Formula	Symmetry	System	Functional	Remark	Result
Sr3CoIrO6	R-3c	-	CHGNet 0.3.0 (machine-learned potential)	-	volume 13.9 Å³/atom
CdLi<sub>2</sub>SiS<sub>4</sub>	I-4	-1% [001] uniaxial strain	DFT-PBE	-	mean transverse strain 0.416 %
W<sub>4</sub>S<sub>3</sub>Se<sub>5</sub>	P3m1	biaxial ε<sub>∥</sub> = -2%, (0001) plane	HSE06@PBE	-	calculated smallest direct gap 2.175 eV
barium strontium zirconium oxide (Ba<sub>4</sub>SrZr<sub>5</sub>O<sub>15</sub>)	Cmmm	biaxial ε<sub>∥</sub> = +0.75%, (001) plane	DFT-PBE	-	energy relative to the unstrained cell 1.700 meV/atom; mean in-plane stress, positive in tension 2.383 GPa
PtAu intermetallic	R-3m	-	SCAN	-	density of states within about 0.2 eV of the Fermi level 0.587 states/eV per atom; mean Fermi velocity 6.598 10⁵ m/s
Sn<sub>2</sub>GeSiO<sub>8</sub>	Imm2	-	SevenNet-l3i5+D3(BJ) (machine-learned potential)	-	volume 10.6 Å³/atom
Mn2PtPdNi4	Pmmm	-	DFT (LDA)	doubtful: it includes the strain energy of another functional's geometry	energy of formation -0.07 eV/atom
Ca<sub>5</sub>Bi<sub>3</sub> intermetallic	P6<sub>3</sub>/mcm	in the Ba<sub>5</sub>Bi<sub>3</sub> lattice	revTPSS	-	calculated band gap 0.00 eV